Simulation summary

We ran r²SCAN+rVV10 on Rb2CrF6 in C2/m (remark: the magnetic order is undecided) and found that its max. atomic moment is 1.60 μB, its net magnetization is 0.17 T and its energy change from FM to the most stable non-FM ordering is 0.0 meV per magnetic atom.
When Cd2Co3O8 in No. 166 is calculated with DFT-r2SCAN (remark: the magnetic order is undecided), the max. atomic moment is 0.76 μB, the net magnetization is 0.25 T and the energy change from FM to the most stable non-FM ordering is 0.5 meV per magnetic atom.
When Hg4F9 in No. 111 is calculated with DFT-r2SCAN, the max. atomic moment is 0.39 μB, the net magnetization is 0.07 T, the unsigned degree of spin polarisation at EF is 100 % and the energy change from FM to the most stable non-FM ordering is 33 meV per magnetic atom.
We ran DFT-r2SCAN on Cu3Ir4O12 in No. 204 (remark: the magnetic order is undecided) and found that its max. atomic moment is 0.43 μB, its net magnetization is 0.30 T, its unsigned degree of spin polarisation at EF is 9 % and its energy change from FM to the most stable non-FM ordering is 0.0 meV per magnetic atom.